First-principles data

crystal & theory & remark & forward activation barrier from the adsorbed reactant [eV] \\
\hline
Al(CH3)3Br* dissociation into Al(CH3)2Br* and CH3* on Mo(110) & RPBE//rev-vdW-DF2 & an adsorbate has partly split; a pose with a barely broken bond is lower; the path may rise further; only an estimate, as no saddle converged; a reactant or product has no intact minimum; further bonds break past the saddle & 0.38 \\
Al(CH3)Cl(ads) → Al(CH3)(ads) + Cl(ads) on the Ru(0001) surface & optB88-vdW//rev-vdW-DF2 & the same calculation in rev-vdW-DF2 missed its lab check & 0.03 \\